Computed values

| crystal | symmetry | theory | ΔE_mix vs. P-4 SnGe2SiTe8 and P-4 SnGe2SiS8 [meV atom⁻¹] |
|---|---|---|---|
| SnGe2SiTe2S6 | P1 | r2SCAN | 19.03 |